First-principles data

| crystal | symmetry | case | method | remark | result |
|---|---|---|---|---|---|
| HfNb2MoC4 | P2/m | - | r2SCAN | - | average nearest-neighbor distance at the 6-coordinate Mo site 2.239 Å |
| Te3SeO8 | Pm | - | HSE06+D3(BJ) | - | calculated band gap Eg 4.7 eV |
| In3S | R-3m | constrained to the In3Se lattice | PBEsol | doubtful | bare in-plane plasma frequency ωp,ab 5.456 eV |
| RhSn2 | I4/mcm | +3% biaxial strain in the (110) plane, other dimensions held | MS-B86bl | - | DOS within ~0.2 eV of EF 0.430 states/eV per atom; strain energy 28.89 meV atom⁻¹; average of the two in-plane principal stresses (tension taken as positive) 7.236 GPa |
| Au2CuSn | R3m | - | r2SCAN+D3(BJ)-ATM | - | calculated band gap Eg 0.0 eV |
| Ge2MoSiO6 | R3 | - | r2SCAN+rVV10 | - | density 4.559 g/cm³; average nearest-neighbor distance 1.851 Å; a-axis lattice constant 4.909 Å; mean interatomic distance between germanium and its 3 nearest neighbouring atoms 1.971 Å |
| Na2CoSnI6 | R3 | - | PBEsol | - | average volume per atom 34 Å^3/atom |
| Sr3MgN | Pm-3m | - | WC | - | average volume per atom 30 Å^3/atom |
| SrLaAu2Sn2 | C2/m | - | r2SCAN | doubtful: it relaxed to a cell whose proportions differ from the given one's by over 8% | average volume per atom 28 Å^3/atom |
| BaCu2GeS3Se | P1 | (100)-plane biaxial strain: -2% | PBEsol | - | strain energy 4.899 meV atom⁻¹; average of the two in-plane principal stresses (tension taken as positive) -1.776 GPa |
| GaBP2 | R3m | - | r2SCAN+D3(BJ) | - | average volume per atom 16 Å^3/atom |
| ZrRh2Li | P4/mmm | - | HSE12 | without LO-TO splitting | highest-frequency Γ mode without LO–TO splitting 453 1/cm |